Computed values

Q: What does HSE06 give for AuBaS6 (space group P-1)?
A: The computed band gap of the monolayer is 0.37 eV.

Q: What does HSE06 give for FeBr2 (space group C2/m)?
A: The computed band gap of the monolayer is 3.02 eV.

Task: estimate the HSE06 result for NpBr2F (space group R3m).
Answer: computed band gap of the monolayer 3.44 eV

Q: What does HSE06 give for Y2GeAt2 (space group R-3m)?
A: The computed band gap of the monolayer is 0.61 eV.

Task: estimate the HSE06 result for BeBrF (space group P2_1/c).
Answer: computed band gap of the monolayer 7.18 eV

Q: What does r2SCAN+rVV10 give for Hf5P2Te4 (space group R-3m)?
A: The computed band gap of the monolayer is 0.00 eV.

Q: What does HSE06 give for Al2S3 (space group Cmc2_1)?
A: The computed band gap of the monolayer is 4.19 eV.

Q: What does HSE06 give for ZrNBr (space group Pmmn)?
A: The computed band gap of the monolayer is 2.91 eV.

Task: estimate the HSE06 result for Bi2CaTe4 (space group R-3m).
Answer: computed band gap of the monolayer 1.82 eV

Task: estimate the HSE06 result for Fe(CO3)(SO4) (space group P-1).
Answer: computed band gap of the monolayer 2.61 eV

Q: What does r2SCAN+rVV10 give for Sn2BaO3 (space group Pca2_1)?
A: The computed band gap of the monolayer is 2.40 eV and the computed SOC-included band gap E_g of the monolayer is 2.38 eV.

Q: What does HSE06 give for ZrSe2 (space group P-6m2) (layer: kind 3 of 3)?
A: The computed band gap of the monolayer is 1.19 eV.